Computed values

1. HfCoNiPt in Pmmm: r2SCAN meta-GGA ΔHf -0.6 eV per atom
2. HoRh2B2C in I4/mmm: r2SCAN meta-GGA ΔHf -0.7 eV per atom